First-principles data

| compound | space group | case | theory | result |
|---|---|---|---|---|
| In3Se4 | R-3m | sheet, 1 layer | rVV10 | N(E) within ~0.2 eV of E$_F$ 0.189 states/eV per atom |
| PdPt$_2$Fe$_6$Mn$_3$ | Pmm2 | - | PBEsol+DMFT | largest screened d-shell local moment in the paramagnetic phase 3.786 Bohr magnetons; maximum instantaneous local moment of a d shell 3.901 Bohr magnetons |
| InSc$_2$Mg | Fm-3m | neutral antisite magnesium on the scandium sublattice, 32-atom cell, from the pure elements | r2SCAN+D3(BJ)-ATM | defect formation energy 0.52 eV |
| Ba$_2$F$_2$BrI | P4mm | neutral hydrogen interstitial, 24-atom cell | HSE06 | calculated maximum gap around the Fermi energy 2.827 eV; calculated highest occupied to lowest unoccupied eigenvalue gap 2.827 eV; net spin magnetisation per cell 1 Bohr magnetons |